DFT results

Within MGGAC, Zr2VMo3N6 [P312, #149] is found to have a density of states within about 0.4 eV of the Fermi level of 0.351 states/eV per atom.
Within DFT (PBEsol), Mg2SnSiO6 [R3, #146] is found to have a hole mass (harmonic mean over directions) of 2.077 m_e, a shear modulus (Hill average) of 96.81 GPa, a Young's modulus (Hill average) of 243.6 GPa, a highest zone-centre vibration of the computed cell of 692.2 cm⁻¹, an energy of mixing from MgSiO3 and MgSnO3 in the R-3 structure of 32.40 meV/atom and a Poisson's ratio (Hill average) of 0.258.
Within DFT (PBEsol), TiTaGaAl [Pmmm, #47] is found to have a volume of 15.7 Å³ per atom.
Within vdW-DF2, Ti5Mo [P4/mmm, #123] is found to have a volume of 17.6 Å³ per atom.
Cd4SeTe3 [P-4m2, #115] was studied in DFT-LDA, where its energy of formation equals -0.40 eV per atom.
Ta2HfSi3C6 [P3m1, #156] was studied in optB86b-vdW, where its volume equals 12.6 Å³ per atom.
Within HISS, ScInO [R-3m, #166] is found to have a volume of 17.5 Å³ per atom.
MgAg2SnSe4 [I-4] was studied in RS-DDH, where its theoretical smallest direct gap equals 1.281 eV.
Within r2SCAN meta-GGA, Rb2MgThSe4 [P2/m, #10] is found to have a volume of 30.8 Å³ per atom.
Ag3WO3F3 [R3, #146] was studied in DFT (PBEsol), where its lowest optical phonon at the zone centre (negative if imaginary) equals 40.51 cm⁻¹, its mean electronic relative permittivity equals 4.614 and its long-wavelength refractive index (mean over directions) equals 2.148.
HfSn2S4Se2 [Cm, #8] (-1.2% biaxial strain parallel to (001)) was studied in rVV10, where its theoretical smallest direct gap equals 0.578 eV.
Sr2CaMgZn2N4 [Amm2, #38] was studied in r2SCAN meta-GGA, where its mean electron mass equals 0.29 electron masses.